{"compound": "SrSi2O5", "space_group": "Cmce, no. 64", "system": "T/K = 300", "method": "DFT (r2SCAN)", "frequency below which heat is carried in 100 nm grains (50%) [cm-1]": 128, "frequency below which heat is carried in 100 nm grains (90%) [cm-1]": 424}
{"compound": "Ba3NbAs3O", "space_group": "Pnma, no. 62", "system": "T/K = 600", "method": "r2SCAN+rVV10", "frequency below which heat is carried in 100 nm grains (50%) [cm-1]": 40, "frequency below which heat is carried in 100 nm grains (90%) [cm-1]": 82}
{"compound": "6H-ZnSe", "space_group": "P63mc", "system": "at 300 K", "method": "DFT (r2SCAN)", "frequency below which heat is carried in 100 nm grains (50%) [cm-1]": 67, "frequency below which heat is carried in 100 nm grains (90%) [cm-1]": 131}
{"compound": "Cu2Cr3HfSe8", "space_group": "R-3m, no. 166", "system": "T/K = 600", "method": "DFT (r2SCAN)", "frequency below which heat is carried in 100 nm grains (50%) [cm-1]": 42, "frequency below which heat is carried in 100 nm grains (90%) [cm-1]": 119}
{"compound": "Zn3BeS4", "space_group": "R3m", "system": "at 300 K", "method": "DFT (r2SCAN)", "frequency below which heat is carried in 100 nm grains (50%) [cm-1]": 79, "frequency below which heat is carried in 100 nm grains (90%) [cm-1]": 169}
{"compound": "Mg2BN2Cl", "space_group": "Pbca, no. 61", "system": "T/K = 300", "method": "DFT (r2SCAN)", "frequency below which heat is carried in 100 nm grains (50%) [cm-1]": 66, "frequency below which heat is carried in 100 nm grains (90%) [cm-1]": 327}
{"compound": "Mn(CO3)2 (manganese(IV) carbonate)", "space_group": "P2_1/c, no. 14", "system": "T/K = 600", "method": "r2SCAN+U", "frequency below which heat is carried in 100 nm grains (50%) [cm-1]": 97, "frequency below which heat is carried in 100 nm grains (90%) [cm-1]": 275}
{"compound": "Y2Cu2O5", "space_group": "C2/m, no. 12", "system": "T/K = 300", "method": "DFT (r2SCAN)", "frequency below which heat is carried in 100 nm grains (50%) [cm-1]": 95, "frequency below which heat is carried in 100 nm grains (90%) [cm-1]": 380}
{"compound": "Al5C3N", "space_group": "P6_3/mmc, no. 194", "system": "T/K = 300", "method": "DFT (r2SCAN)", "frequency below which heat is carried in 100 nm grains (50%) [cm-1]": 211, "frequency below which heat is carried in 100 nm grains (90%) [cm-1]": 421}
{"compound": "γ-YDS", "system": "T/K = 300", "method": "DFT (r2SCAN)", "frequency below which heat is carried in 100 nm grains (50%) [cm-1]": 91, "frequency below which heat is carried in 100 nm grains (90%) [cm-1]": 269}
{"compound": "MnSnO3 (manganese metastannate)", "space_group": "R3c, no. 161", "system": "T/K = 600", "method": "r2SCAN+U", "frequency below which heat is carried in 100 nm grains (50%) [cm-1]": 89, "frequency below which heat is carried in 100 nm grains (90%) [cm-1]": 241}
{"compound": "NiHfCl6", "space_group": "P-31c, no. 163", "system": "T/K = 300", "method": "r2SCAN+U+rVV10", "frequency below which heat is carried in 100 nm grains (50%) [cm-1]": 42, "frequency below which heat is carried in 100 nm grains (90%) [cm-1]": 78}